With PBE, we obtain for a sheet of LuTaS2Se2 (on the lattice of InTaS2Se2) a calculated E_gap of 0.00 eV.
With revTPSS, we obtain for MnFePtNi (space group P4mm, tetragonal) (under biaxial strain of -2.4% in the (110) plane, other dimensions fixed) a magnetic moment of 1.85 μ_B/atom.
With LDA, we obtain for TiV₃O₈ (space group P2/m, monoclinic) (biaxially strained by +0.5% in the (001) plane) a magnetic moment of 0.25 μ_B/atom.
With PBEsol+D3, we obtain for SnSi₄C₅ (space group P3m1, trigonal) (at p = 3 GPa) a calculated E_gap of 0.47 eV.
Calculations on Co₂₁B₆Sn₂ (space group Fm-3m, cubic) with PBE yield a formation energy of -0.18 eV/atom.
With PBE, we obtain for PtNiGeSi (space group Pm, monoclinic) (biaxially strained by -1.2% in the (001) plane) a maximum first-shell bond length around platinum of 2.987 Å and a strain perpendicular to the (001) plane of 1.346 %.
Calculations on TiTaSe₄ (space group Cmmm, orthorhombic) with PBEsol yield an average volume per atom of 22.4 Å3/atom.
With PBE, we obtain for NaNdS₂ (space group R-3m, rhombohedral) (biaxially strained by -0.5% in the (0001) plane) a magnetic moment of 0.75 μ_B/atom.